First-principles data

According to r2SCAN, Y4ON3 (space group I4/mmm) has a total magnetic moment per atom of 0.0 Bohr magnetons per atom.

At the HSE06 level, In5RhTe3O18 (space group C2) shows a computed smallest valence-to-conduction band separation at the same k-point of 2.33 eV.